First-principles data

one F atom on free-standing monolayer H-phase WS2 with the closest cross-face pair of S vacancies, at the TS for diffusion through the layer / r2SCAN+rVV10 (remark: bonds of the sheet break open) / highest harmonic wavenumber of the guest with the sheet frozen 477 1/cm / harmonic vib. freq. of the guest (2nd highest, frozen host) 461 1/cm / 3rd largest harmonic wavenumber of the guest, substrate held fixed, imaginary frequencies negative -256 1/cm
isolated Cl atom on unsupported monolayer WSe2 (1H phase) with one upper-surface Se vacancy, at the TS for diffusion through the layer / r2SCAN+rVV10 (remark: bonds of the sheet break open) / highest harmonic wavenumber of the guest with the sheet frozen 412 1/cm / harmonic vib. freq. of the guest (2nd highest, frozen host) 215 1/cm / 3rd highest harmonic vibrational frequency of the guest (sheet fixed) 165 1/cm
one CO molecule on a free-standing h-BN sheet one atomic layer thick with a hole made by removing 16 atoms in four pyrene-fused rings, its 10 edge atoms each bearing a single H, transition state for passage through the defect, whose two faces differ after relaxation, one taken as the upper / r2SCAN+rVV10 (remark: within the noise) / harmonic vib. freq. of the guest (2nd highest, frozen host) 50 1/cm / 3rd highest harmonic vibrational frequency of the guest (sheet fixed) 43 1/cm / 4th highest harmonic vibrational frequency of the guest with the sheet fixed 18 1/cm / harmonic wavenumber of the guest with the sheet held still (5th highest mode, negative if imaginary) -36 cm-1 / ν‡ along the reaction coordinate (sheet held fixed) 73 1/cm
one S atom on free-standing monolayer h-BN, single B vacancy with 3 rim atoms replaced by O, at the TS for diffusion through the layer / r2SCAN+rVV10 (remark: bonds of the sheet break open) / highest harmonic wavenumber of the guest with the sheet frozen 517 1/cm / harmonic vib. freq. of the guest (2nd highest, frozen host) 458 1/cm / 3rd highest harmonic vibrational frequency of the guest (sheet fixed) 217 1/cm